Calculated properties

At the HSE06 + spin-orbit coupling level, Bi3AsSe3 (P21/m) shows a 300 K intrinsic carrier concentration of 7.8e+17 cm⁻³, a 600 K intrinsic carrier concentration of 8.1e+18 cm⁻³ and a 900 K intrinsic carrier concentration of 3e+19 cm⁻³.